Calculations on the fluorine–vacancy complex (F(O)–V(Si)) in alpha-quartz SiO₂ (charge 0, spin 1/2, about C1 symmetry, nucleus: F with 1 Si at 1.58 Å, part of the defect, 3.15 Å from the atom with the most spin) with PBEsol on HSE06 geometries (remark: in a test radical the isotropic part was over 25% off the all-electron value) yield an a_iso(¹⁹F) of -1.55 MHz and a ¹⁹F axial hyperfine parameter (A∥ − a_iso)/2 of 1.69 MHz.